## TaIr2Cu (I4/mmm), (100) surface, 5.9 Å film
r2SCAN meta-GGA results
density of states within about 0.2 eV of the Fermi level: 0.706 states/eV per atom

## monoclinic YC(010) surface (C2/m), 5.2 Å slab
HSE12s results
density of states within about 0.2 eV of the Fermi level: 0.583 states/eV per atom

## orthorhombic Mg₃Au₂In(110) surface (Pmc2₁), 7.9 Å slab
TM results
remark: doubtful
density of states within about 0.2 eV of the Fermi level: 0.371 states/eV per atom

## tetragonal Nb₂Ru₃Al (P4/mmm)
optB86b-vdW results
density of states within about 0.2 eV of the Fermi level: 0.873 states/eV per atom